Simulation summary

iron platinum (P4/nmm) / MS-PBEl (remark: doubtful: it relaxed to a cell whose proportions differ from the given one's by over 8%) / magnetic moment per atom: 1.68 μB per atom; vs expt.: FePt (L1_0, P4/mmm): saturation moment per atom 1.7 μB (approximate value, magnetometry)
Mn2ZnGaGe2 (Cmcm) / HSE12s / magnetic moment per atom: 1.36 μB per atom
V$_{3}$Cr$_{2}$W$_{7}$ (Immm) / DFT (r2SCAN) / calculated band gap E$_{g}$: 0.00 eV
La$_{5}$Nb$_{2}$O$_{12}$ (C2/m) / MACE-MPA-0 (machine-learned potential) / formation energy per atom: -3.41 eV/atom